At the r²SCAN on HSE06 geometries level, the arsenic–vacancy pair in diamond-cubic germanium (at the measured lattice, charge 0, spin 1/2, about Cs symmetry, nucleus: Ge with 4 Ge at 2.44 to 2.49 Å, 5.85 Å from the atom with the most spin, mean of 2 alike) (remark: probably depends on the cell's size; sensitive to the k-mesh; rough, as it's sensitive to the k-mesh; the isotropic part lacks core polarization) shows an isotropic ⁷³Ge hyperfine constant of -9.96 MHz and an anisotropic ⁷³Ge hyperfine coupling constant b (A∥ = a + 2b) of -2.20 MHz.
At the r2SCAN meta-GGA level, P substituting for Sc at the coincidence interface of Al3Sc(111) with N-terminated TiN(111) (substituting on the most compressed Sc site, one solute atom per 0.87 nm², matched at 1:4 surface cells, rotated by 0°, TiN strained by -3.4% and -3.4%) (remark: not checked against measurements; an idealized interface, with no sites tried inside the TiN; the solute relaxes over 1 Å off that site) shows a solute binding energy relative to a substitutional site in bulk Al3Sc, negative if bound of -0.08 eV.